free pair of neutral oxygen and copper atoms, lowest state found, impact parameter b = 0, vs. Ecm by scalar-relativistic MP2 (remark: not checked against measurements) => internuclear separation at closest approach for E = 1000 eV 0.3864 angstrom, internuclear separation at closest approach for E = 3000 eV 0.2426 angstrom